DFT results

a single Ir adatom at an A step (with a square microfacet), with In in every second site of its edge, of Ir(111) / r²SCAN+rVV10 (remark: the adatom is metastable, as it's lower once it enters or rearranges the surface; the added element's arrangement is assumed) / first-neighbour Ir distance at the step foot: 2.52 Å / q_Bader at the step foot: -0.20 e / magnitude of the Hirshfeld spin moment at the step's foot: 0.00 Bohr magnetons
one Mo atom adsorbed on two Ir monolayers grown pseudomorphically on Rh(111) / DFT (PBEsol) (remark: the added element's arrangement is assumed) / d_TS(ad–Ir), shortest, lowest-barrier hop: 2.29 Å / saddle-point height over the outermost atom of the clean surface, lowest-energy hopping path: 1.83 Å / atoms-in-molecules (AIM) charge at the saddle point of the minimum-barrier hop: 0.75 e / adatom spin moment magnitude (Hirshfeld) at the lowest-barrier hopping saddle point: 0.00 Bohr magnetons
lone Mo adatom on the Ir-alloyed W(110) surface, with Ir in 25% of top-layer sites / r²SCAN+rVV10 (remark: the added element's arrangement is assumed) / shortest distance to an Ir atom at the most stable adsorption site: 2.43 Å / elevation above the unadsorbed surface's outermost atom at the energetically lowest site: 1.59 Å / q_Bader at the most stable adsorption site: 0.12 e / adatom local spin magnetic moment, magnitude, by Hirshfeld analysis at the energetically most favourable site: 0.00 Bohr magnetons